Simulation summary

With r2SCAN, we obtain for the LaRu2GeSi(100) surface [I4mm] (4.2-Å-thick slab) a surface energy of 1.96 J/m2.

Calculations on the CaPb2Te3(11-20) surface [P-3m1] (11.3-Å-thick slab) with PET-MAD-S 1.6 (machine-learned potential) yield a surface energy of 0.49 J/m2.

Calculations on the YRh2B2C(100) surface [I4/mmm] (9.4-Å-thick slab) with LDA (remark: doubtful: it includes the strain energy of another functional's geometry) yield a surface energy of 2.30 J/m2.

With MACE-MPA-0 (machine-learned potential), we obtain for the (101) surface of rutile VO2 [P42/mnm] (9.5 Å film) a surface energy of 0.94 J/m2.